According to PBEsol, Fe5Pt3Pd2 (space group P4/mmm) has a minimum optical phonon frequency ω_min at the Γ point (imaginary modes negative) of 47.19 cm-1.

At the PBEsol level, Zr5Fe4Rh (space group P4/mmm) shows a minimum optical phonon frequency ω_min at the Γ point (imaginary modes negative) of 45.37 cm-1.

At the MACE-MPA-0 (machine-learned potential) level, Al6PAs5 (space group C2) shows a minimum optical phonon frequency ω_min at the Γ point (imaginary modes negative) of 103.0 cm-1.

According to SevenNet-l3i5 (machine-learned potential), orthorhombic Cr5MnRh6 (space group Cmmm) (remark: not the ground state) has a minimum optical phonon frequency ω_min at the Γ point (imaginary modes negative) of 77.54 cm-1.

According to MACE-MPA-0 (machine-learned potential), monoclinic Cs4PtO4 (space group C2/m) has a minimum optical phonon frequency ω_min at the Γ point (imaginary modes negative) of 53.44 cm-1.

At the PBEsol level, monoclinic Ag2Cu7 (space group C2/m) shows a minimum optical phonon frequency ω_min at the Γ point (imaginary modes negative) of 79.36 cm-1.

At the PBEsol level, rhombohedral TiZn6 (space group R-3m) shows a minimum optical phonon frequency ω_min at the Γ point (imaginary modes negative) of 75.23 cm-1.

According to PBEsol, monoclinic MnPt2Cu6 (space group C2/m) (remark: not the ground state) has a minimum optical phonon frequency ω_min at the Γ point (imaginary modes negative) of 101.3 cm-1.

At the PBEsol level, tetragonal ordered In0.6Al0.4As0.2Sb0.8 (space group I-4m2) shows a minimum optical phonon frequency ω_min at the Γ point (imaginary modes negative) of 32.22 cm-1.

At the PBEsol level, monoclinic RbGeF2Cl (space group P21/m) shows a minimum optical phonon frequency ω_min at the Γ point (imaginary modes negative) of 31.73 cm-1.

At the PBEsol level, Sr4PbS5 (space group I4/m) shows a minimum optical phonon frequency ω_min at the Γ point (imaginary modes negative) of 51.52 cm-1, an average high-frequency dielectric constant of 6.177, a direction-averaged n(0) of 2.485 and a birefringence (ne − no) of 0.260.

At the MACE-MPA-0 (machine-learned potential) level, trigonal NaTl2CrCl6 (space group P-3m1) shows a minimum optical phonon frequency ω_min at the Γ point (imaginary modes negative) of -35.29 cm-1.

At the PBEsol level, rhombohedral La5As4Bi (space group R-3m) shows a minimum optical phonon frequency ω_min at the Γ point (imaginary modes negative) of 48.50 cm-1.

According to PBEsol, ScTi2Fe3 (space group P4/mmm) has a minimum optical phonon frequency ω_min at the Γ point (imaginary modes negative) of 112.9 cm-1.

According to MACE-MPA-0 (machine-learned potential), orthorhombic ScHfAg (space group Pnma) has a minimum optical phonon frequency ω_min at the Γ point (imaginary modes negative) of 56.11 cm-1.

According to PBEsol, orthorhombic BaCu2Si (space group Pmmn) has a minimum optical phonon frequency ω_min at the Γ point (imaginary modes negative) of 51.31 cm-1.